First-principles data

- MoCo3 (111) (Pm-3m), slab thickness = 8.2 Å: PBE (remark: doubtful: it includes the strain energy of another functional's geometry) surface energy per unit area 2.47 J m-2
- LiCuIn4 (I422), (100) surface, 6.7 Å film: PBE surface energy per unit area 0.46 J m-2
- ordered Ge0.5Si0.5O2 (110) (C222_1), slab thickness = 15.2 Å: r²SCAN (remark: doubtful: it includes the strain energy of another functional's geometry) surface energy per unit area 0.98 J m-2
- corundum-type indium oxide (0001) (R-3c), slab thickness = 4.9 Å: PBE+rVV10L (remark: doubtful: it includes the strain energy of another functional's geometry) surface energy per unit area 1.28 J m-2
- ordered Ga0.5Al0.5As (010) (Pmc2_1), slab thickness = 6.9 Å: PBEsol surface energy per unit area 0.69 J m-2
- rutile titanium dioxide (100), slab thickness = 11.5 Å: PBEsol surface energy per unit area 0.85 J m-2; vs measured: TiO2 (rutile, P42/mnm): mean surface energy 2.2 J/m² (anhydrous surface)
- 4H-zinc sulfide (11-20) (P6_3mc), slab thickness = 3.8 Å: PBE (remark: doubtful: it includes the strain energy of another functional's geometry) surface energy per unit area 0.39 J m-2
- rock-salt magnesium sulfide (001) (Fm-3m), slab thickness = 15.5 Å: PET-OMat-S (machine-learned potential) surface energy per unit area 0.39 J m-2
- w-boron nitride (11-20) (P6_3mc), slab thickness = 8.9 Å: r²SCAN (remark: doubtful: it includes the strain energy of another functional's geometry) surface energy per unit area 2.40 J m-2
- GaBAl2As2Sb2 (010) (Cm), slab thickness = 4.0 Å: PET-MAD-S 1.6+D3(BJ) (machine-learned potential) surface energy per unit area 0.68 J m-2
- rock-salt titanium nitride (110), slab thickness = 6.0 Å: PBE surface energy per unit area 2.69 J m-2
- α-sodium aluminate (11-20), slab thickness = 4.3 Å: CHGNet 0.3.0 (machine-learned potential) surface energy per unit area 1.15 J m-2
- ScGaAl2P4 (P4/mmm), (110) surface, 10.3 Å film: r²SCAN surface energy per unit area 0.55 J m-2
- thallium chloride (001) (Fm-3m), slab thickness = 13.1 Å: WC (remark: doubtful: it includes the strain energy of another functional's geometry) surface energy per unit area 0.07 J m-2
- α-titanium (11-20) (P6_3/mmc), slab thickness = 4.4 Å: MEAM (force field) surface energy per unit area 2.51 J m-2; vs measured: Ti (P63/mmc): mean surface energy 1.7 J/m²
- hcp silver (0001), slab thickness = 4.8 Å: WC (remark: doubtful: it includes the strain energy of another functional's geometry) surface energy per unit area 0.97 J m-2; vs measured: Ag (Fm-3m): mean surface energy 1.14 J/m²